When La2Al3Sn [Pmm2] is calculated with r2SCAN meta-GGA, the reflectivity (450 nm) is 47 %, the reflectivity (550 nm) is 45 %, the reflectivity (633 nm) is 49 % and the reflectivity (650 nm) is 51 %.
We ran r²SCAN+rVV10 on HfSe5 [Cmcm] and found that its reflectivity (450 nm) is 41 %, its reflectivity (550 nm) is 46 %, its reflectivity (633 nm) is 47 % and its reflectivity (650 nm) is 45 %.
When Zn4GaAl4 [I4/mmm] is calculated with r2SCAN meta-GGA, the reflectivity (450 nm) is 88 %, the reflectivity (550 nm) is 85 %, the reflectivity (633 nm) is 79 % and the reflectivity (650 nm) is 78 %.
We ran r2SCAN meta-GGA on Ti4CSb [C2/c] and found that its reflectivity (450 nm) is 45 %, its reflectivity (550 nm) is 48 %, its reflectivity (633 nm) is 49 % and its reflectivity (650 nm) is 50 %.
When La4AuAsSe2 [P2/m] is calculated with r²SCAN+rVV10, the reflectivity (450 nm) is 24 %, the reflectivity (550 nm) is 20 %, the reflectivity (633 nm) is 20 % and the reflectivity (650 nm) is 24 %.
When La4Sb3N2 [C2/m] is calculated with r²SCAN+rVV10, the reflectivity (450 nm) is 32 %, the reflectivity (550 nm) is 31 %, the reflectivity (633 nm) is 29 % and the reflectivity (650 nm) is 29 %.
We ran r2SCAN meta-GGA on Ta2VRh9 [P4/mmm] and found that its reflectivity (450 nm) is 65 %, its reflectivity (550 nm) is 66 %, its reflectivity (633 nm) is 65 % and its reflectivity (650 nm) is 65 %.
We ran r2SCAN meta-GGA on Au2Al [Pnma] and found that its reflectivity (450 nm) is 73 %, its reflectivity (550 nm) is 74 %, its reflectivity (633 nm) is 73 % and its reflectivity (650 nm) is 73 %.
When TaVWMo [F-43m] is calculated with r2SCAN meta-GGA, the reflectivity (450 nm) is 57 %, the reflectivity (550 nm) is 57 %, the reflectivity (633 nm) is 58 % and the reflectivity (650 nm) is 57 %.
We ran r2SCAN meta-GGA on Rh4Sn5 [Fmmm] and found that its reflectivity (450 nm) is 50 %, its reflectivity (550 nm) is 56 %, its reflectivity (633 nm) is 59 % and its reflectivity (650 nm) is 59 %.
We ran r2SCAN meta-GGA on MgPd5Si2 [Immm] and found that its reflectivity (450 nm) is 57 %, its reflectivity (550 nm) is 57 %, its reflectivity (633 nm) is 57 % and its reflectivity (650 nm) is 58 %.
We ran r2SCAN meta-GGA on ScHf2Rh [Immm] and found that its reflectivity (450 nm) is 48 %, its reflectivity (550 nm) is 55 %, its reflectivity (633 nm) is 57 % and its reflectivity (650 nm) is 57 %.
When Sc6GeSe3S2 [C2/m] is calculated with r2SCAN meta-GGA, the reflectivity (450 nm) is 30 %, the reflectivity (550 nm) is 30 %, the reflectivity (633 nm) is 25 % and the reflectivity (650 nm) is 25 %.
We ran r2SCAN meta-GGA on MgHf2Cu6 [P6/mmm] and found that its reflectivity (450 nm) is 50 %, its reflectivity (550 nm) is 57 %, its reflectivity (633 nm) is 68 % and its reflectivity (650 nm) is 69 %.
We ran r2SCAN meta-GGA on CaNiCu [Cm] and found that its reflectivity (450 nm) is 53 %, its reflectivity (550 nm) is 53 %, its reflectivity (633 nm) is 57 % and its reflectivity (650 nm) is 57 %.
When Nb3Ru [P4/mmm] is calculated with r2SCAN meta-GGA, the reflectivity (450 nm) is 62 %, the reflectivity (550 nm) is 71 %, the reflectivity (633 nm) is 70 % and the reflectivity (650 nm) is 70 %.
We ran r2SCAN meta-GGA on Mo2RhB2 [Immm] and found that its reflectivity (450 nm) is 57 %, its reflectivity (550 nm) is 60 %, its reflectivity (633 nm) is 61 % and its reflectivity (650 nm) is 61 %.
When Ca3Pt2P3 [Cmcm] is calculated with r2SCAN meta-GGA, the reflectivity (450 nm) is 37 %, the reflectivity (550 nm) is 37 %, the reflectivity (633 nm) is 34 % and the reflectivity (650 nm) is 35 %.
We ran r²SCAN+rVV10 on Ca2InBi2 [P63/mmc] and found that its reflectivity (450 nm) is 42 %, its reflectivity (550 nm) is 45 %, its reflectivity (633 nm) is 53 % and its reflectivity (650 nm) is 54 %.
We ran r2SCAN meta-GGA on Hf2PdGa2 [P4/mbm] and found that its reflectivity (450 nm) is 48 %, its reflectivity (550 nm) is 48 %, its reflectivity (633 nm) is 48 % and its reflectivity (650 nm) is 48 %.
When Mg3Ni2Ag [P4/mmm] is calculated with r2SCAN meta-GGA, the reflectivity (450 nm) is 61 %, the reflectivity (550 nm) is 55 %, the reflectivity (633 nm) is 61 % and the reflectivity (650 nm) is 63 %.
When TiRhSi [P-62m] is calculated with r2SCAN meta-GGA, the reflectivity (450 nm) is 51 %, the reflectivity (550 nm) is 49 %, the reflectivity (633 nm) is 54 % and the reflectivity (650 nm) is 55 %.
When Mg2PdCu [P4/mmm] is calculated with r2SCAN meta-GGA, the reflectivity (450 nm) is 65 %, the reflectivity (550 nm) is 62 %, the reflectivity (633 nm) is 77 % and the reflectivity (650 nm) is 78 %.
We ran r2SCAN meta-GGA on Y2RhIn8 [P4/mmm] and found that its reflectivity (450 nm) is 63 %, its reflectivity (550 nm) is 66 %, its reflectivity (633 nm) is 64 % and its reflectivity (650 nm) is 64 %.
When Ca3Au2Sn2 [C2/m] is calculated with r2SCAN meta-GGA, the reflectivity (450 nm) is 52 %, the reflectivity (550 nm) is 51 %, the reflectivity (633 nm) is 47 % and the reflectivity (650 nm) is 47 %.
When Sc4PdCu2Zn [R-3m] is calculated with r2SCAN meta-GGA, the reflectivity (450 nm) is 33 %, the reflectivity (550 nm) is 40 %, the reflectivity (633 nm) is 45 % and the reflectivity (650 nm) is 47 %.
When MgRuGa2 [P2_1/c] is calculated with r2SCAN meta-GGA, the reflectivity (450 nm) is 42 %, the reflectivity (550 nm) is 45 %, the reflectivity (633 nm) is 49 % and the reflectivity (650 nm) is 49 %.
We ran r2SCAN meta-GGA on Sc8P3OS4 [R-3m] and found that its reflectivity (450 nm) is 25 %, its reflectivity (550 nm) is 19 %, its reflectivity (633 nm) is 18 % and its reflectivity (650 nm) is 23 %.
We ran r²SCAN+rVV10 on TaNiTe2 [Pmna] and found that its reflectivity (450 nm) is 39 %, its reflectivity (550 nm) is 42 %, its reflectivity (633 nm) is 41 % and its reflectivity (650 nm) is 41 %.
We ran r2SCAN meta-GGA on MnCoGe [P-62m] and found that its reflectivity (450 nm) is 57 %, its reflectivity (550 nm) is 58 %, its reflectivity (633 nm) is 55 % and its reflectivity (650 nm) is 55 %.
We ran r2SCAN meta-GGA on La2InF2 [I4/mmm] and found that its reflectivity (450 nm) is 39 %, its reflectivity (550 nm) is 36 %, its reflectivity (633 nm) is 32 % and its reflectivity (650 nm) is 31 %.
When Ca3Pd7Si4 [C2/m] is calculated with r2SCAN meta-GGA, the reflectivity (450 nm) is 50 %, the reflectivity (550 nm) is 54 %, the reflectivity (633 nm) is 56 % and the reflectivity (650 nm) is 57 %.